Computed values

Within r²SCAN, a defect of charge +2 consisting of holes self-trapped as a peroxide in amorphous InGaZnO4 obtained by cooling at 3 kelvin per picosecond (VBM-site average, EF = E_CBM, vs. defect-free film) (remark: a learned potential made the glass; not checked against measurements, and a related check on crystals missed) is found to have an energy of formation for charge state +2 of 2.89 eV.
Within ωB97M-V//ωB97X-D3(BJ), F atom loss from gas-phase HCOF⁻ to give HCO⁻ (remark: not checked against measurements; the ion is at best metastable) is found to have a D(0 K) of 4.19 eV.